When intermetallic Zr2Be2Zn in Cmmm is calculated with r2SCAN, the interband part of Im ε(ω) at a photon energy of 3 eV is 13 and the interband part of Im ε(ω) at a photon energy of 5 eV is 8.6.